CuScSeS [C2/m] was studied in r2SCAN + spin-orbit coupling, where its VB split-off energy equals 0.13 eV, its spin splitting ΔEVB equals 0.00 meV, its VB spin-splitting coefficient α equals 0.00 eV Å, its conduction-band spin splitting equals 0.00 meV and its coefficient α of the linear-in-k spin splitting in the conduction band equals 0.00 eV Å.